{"formula": "Ca2GeO4", "sg": "Pnma", "case": "temperature: 300", "measured": "Ca2GeO4 (cunyite, Pnma): thermal conductivity 0.03 W/(cm K) (298 K, Cr4+-doped laser crystal)", "xc": "Boltzmann equation in PBEsol", "average lattice thermal conductivity at 300 K from the Boltzmann transport equation (PBEsol) [W/(m·K)]": 6.23, "lowest directional κL at 300 K from the PBEsol phonon Boltzmann transport equation [W/(m·K)]": 4.57, "lattice thermal conductivity anisotropy κ_max/κ_min at 300 K (PBEsol, BTE)": 1.56, "average phonon linewidth-to-frequency ratio at 300 K from the Boltzmann transport equation with PBEsol [%]": 1.76, "relative contribution of phonon coherences to the lattice thermal conductivity at 300 K (BTE, PBEsol) [%]": 6.15}
{"formula": "orthorhombic Sc5Si2Te", "sg": "Cmcm, orthorhombic", "case": "spin-orbit: if heavy", "xc": "Eliashberg theory (on r2SCAN's linear response, with PBEsol's spin-orbit correction)", "superconducting transition temperature from isotropic Eliashberg theory [K]": 0.0, "superconducting transition temperature from anisotropic Eliashberg theory in r2SCAN, including any correction for spin-orbit coupling [K]": 0.1, "electron-phonon coupling constant λ": 0.35, "logarithmic average phonon frequency ω_log in r2SCAN, including any spin-orbit correction [meV]": 19.2, "Sommerfeld coefficient γ (r2SCAN, SOC-corrected where applicable) [mJ/(mol K²)]": 18.92, "λ × mean-squared phonon energy from r2SCAN (SOC correction included, if any) [meV²]": 177}
{"formula": "orthorhombic manganese tetraboride", "sg": "Pnnm, orthorhombic", "xc": "r²SCAN", "magnetization M [μB/atom]": 0.00}
{"formula": "orthorhombic TaFeGe", "sg": "Pnma, orthorhombic", "xc": "r²SCAN", "calculated band gap [eV]": 0.00}
{"formula": "tetragonal thallium(III) arsenate", "sg": "I4_1/a, tetragonal", "case": "(001) surface", "xc": "r2SCAN+rVV10", "ionization potential [eV]": 8.25}
{"formula": "triclinic BaGa2SiS6", "sg": "P1, triclinic", "xc": "r²SCAN", "calculated Kane energy EP of the lowest direct interband transition [eV]": 0.13}
{"formula": "ZnNi2O4", "sg": "I41/a", "xc": "r2SCAN with the gap of HSE06, with independent particles", "film extinction coefficient at 248 nm": 1.42, "film RI at 248 nm": 2.33}
{"formula": "hexagonal BaBi2O(BO3)2", "sg": "P6_3/m, hexagonal", "xc": "r2SCAN+rVV10", "mass per unit volume [g/cm³]": 6.97, "energy relative to the most stable decomposition products [meV/atom]": 33, "crystal binding energy relative to isolated atoms [eV/atom]": 5.58}
{"formula": "rhombohedral Ca3MoO6", "sg": "R-3, rhombohedral", "xc": "r2SCANh, of the electrons alone, at long wavelengths", "birefringence magnitude": 0.044, "optical index n": 1.951}
{"formula": "rhombohedral ordered Hf0.5Ti0.5N", "sg": "R-3m, rhombohedral", "xc": "the Boltzmann equation for a metal (r2SCAN, scaled by Ziman's formula, with PBEsol's spin-orbit correction)", "phonon contribution to the resistivity at 77 K from Ziman's formula with the r2SCAN functional and any spin-orbit coupling (SOC) correction [μΩ cm]": 2.45}
{"formula": "monoclinic BaSc2F8", "sg": "C2/m, monoclinic", "case": "temperature: 300", "xc": "HSE", "BTE-predicted c-direction phonon thermal conductivity κph at 300 K in HSE06 [W/(m·K)]": 2.76}
{"formula": "tetragonal Fe5AlSi4", "sg": "P4/mmm, tetragonal", "xc": "G0W0@r2SCAN", "inelastic lifetime τ of 2 eV electrons in the G0W0 approximation [fs]": 8.5, "G0W0 electron inelastic mean free path at 2 eV [nm]": 4.2, "G0W0 electron inelastic mean free path at 5 eV [nm]": 1.8, "G0W0 hole lifetime at 2 eV [fs]": 5.9, "inelastic mean free path (IMFP) of 2 eV holes from G₀W₀ [nm]": 0.9}